First-principles data

Task: estimate the LDA result for a Pb atom occupying a Li lattice site (PbLi) in ilmenite-type LN in R3̄, no. 148 (1 out of 8) (remark: doubtful: it includes the strain energy of another functional's geometry).
Answer: substitution energy 4.3 eV

Task: estimate the r2SCAN+rVV10 result for a sheet of Bi₂InSbTe₆ in Pm, no. 6 (2-layer slab) (remark: doubtful).
Answer: conduction band minimum below the vacuum level 4.8 eV

Task: estimate the GGA-PBE result for the (11-20) surface of ZrMoN2 in P-6m2 (7.5 Å film).
Answer: DOS within ~0.2 eV of E_F 0.729 states/eV per atom

Q: What does GGA-PBE give for the VMn₂Si(110) surface in Fm3̄m, no. 225 (d_slab = 7.9 Å) (remark: doubtful)?
A: The workfunction is 4.5 eV.